Simulation summary

Calculations on the band of the bend of CH bonded to two C and Hf (mixed with the C-C stretch of CH bonded to two C and Hf; the 3rd highest in wavenumber of 6 such; 4 modes per cell) at the reacting site before the step O-Hf(C5H5)2Cl* + H2O → O-Hf(C5H5)2(OH)* + HCl (earlier: HfCp2Cl2 binds at O-H and loses Cl as HCl) on α-cristobalite SiO2(101) with a single-silanol density of 4.9 nm⁻² (simulation cell of 1.6 nm²) with r2SCAN+rVV10 (remark: such values missed their lab check in r2SCAN+rVV10) yield a lower end of the band's harmonic frequency range of 1080 1/cm and a max. harmonic freq. in the band of 1092 1/cm.